First-principles data

crystal	space group	system	experiment	theory	remark	γ_surf [J m⁻²]
β-LiPb(110) surface	#221	7.4 Å thin film	-	PBE	-	0.45
alpha-quartz GeO2	P3221	(0001) surface, 7.7 Å film	-	LDA	doubtful: it includes the strain energy of another functional's geometry	0.79
WMo2Ge4Si2(001) surface	#12	18.7 Å thin film	-	PBE	doubtful: it includes the strain energy of another functional's geometry	1.33
fcc Co(111) surface	-	12.0 Å thin film	Co (Fm-3m): mean surface energy = 1.95 J/m² (solid at melting point)	PW91	doubtful: it includes the strain energy of another functional's geometry	2.05
HfSiO4(010) surface	#65	13.0 Å thin film	-	PBEsol	-	1.27
α-quartz SiO2(0001) surface	#154	5.5 Å thin film	SiO2 (quartz, P3121): mean surface energy = 0.78 J/m² (powder)	r2SCAN	-	2.58
Pb3Cd2Se5(010) surface	#12	6.0 Å thin film	-	PBEsol	-	0.19
VTaO4(100) surface	#65	13.2 Å thin film	-	SevenNet-l3i5 (machine-learned potential)	-	1.18
BaPtSi3	I4mm	(100) surface, 8.8 Å film	-	LDA	doubtful: it includes the strain energy of another functional's geometry	1.08
NiS(001) surface	#225	11.6 Å thin film	-	PBEsol	-	0.53
PdNi	R-3m	(10-11) surface, 7.0 Å film	-	r2SCAN	doubtful: it includes the strain energy of another functional's geometry	1.67
Al3PAs2(100) surface	#119	7.9 Å thin film	-	r2SCAN	doubtful: it includes the strain energy of another functional's geometry	0.91
α-Ga2O3(0001) surface	-	6.7 Å thin film	-	PBE	doubtful: it includes the strain energy of another functional's geometry	1.50
ordered InP0.6As0.4(11-20) surface	#160	8.6 Å thin film	-	PBE	-	0.50
Ir2AlSi2(10-10) surface	#164	10.7 Å thin film	-	PBEsol	-	2.08
TiGeSb	P4/nmm	(100) surface, 5.5 Å film	-	SevenNet-0 (machine-learned potential)	-	1.01
ReSi(001) surface	#198	4.8 Å thin film	-	r²SCAN+rVV10	doubtful: it includes the strain energy of another functional's geometry	2.31
MoCrAl(110) surface	#107	4.4 Å thin film	-	PBE	doubtful	2.09
delta′-NbN	P63/mmc	(10-10) surface, 5.1 Å film	-	r2SCAN	-	2.35
MoCoNiCu(100) surface	#119	5.4 Å thin film	-	EAM (force field)	-	1.80
ordered In0.5Ga0.5P(11-20) surface	#156	6.0 Å thin film	-	PBEsol+D3	doubtful: it includes the strain energy of another functional's geometry	0.88
B20 NiSi(001) surface	-	11.2 Å thin film	-	optB88-vdW	doubtful: it includes the strain energy of another functional's geometry	0.77
beta-Sn(100) surface	-	11.9 Å thin film	Sn (I41/amd): mean surface energy = 0.69 J/m²	PBE	-	0.39
Mg2ZnO3(10-10) surface	#164	7.7 Å thin film	-	SevenNet-0 (machine-learned potential)	-	2.34
rock-salt LiH(110) surface	-	14.2 Å thin film	-	LDA	doubtful: it includes the strain energy of another functional's geometry	0.88
Sc2CSe(11-20) surface	#166	7.0 Å thin film	-	CHGNet 0.3.0 (machine-learned potential)	-	1.11
rock-salt SrS	Fm-3m	(110) surface, 10.7 Å film	-	PBE	-	0.83
Bi2O2Se(101) surface	#139	3.7 Å thin film	-	PBEsol	-	0.42
TaNbN2	P-6m2	(11-20) surface, 7.3 Å film	-	vdW-DF-cx	doubtful: it includes the strain energy of another functional's geometry	3.70
Co2Ni3(001) surface	#71	12.2 Å thin film	-	LDA	doubtful: it includes the strain energy of another functional's geometry	3.66
ZrN(10-10) surface	#194	11.0 Å thin film	-	PBE	doubtful: it includes the strain energy of another functional's geometry	1.51
hcp Tc(10-10) surface	-	14.1 Å thin film	-	PBE	doubtful: it includes the strain energy of another functional's geometry	2.52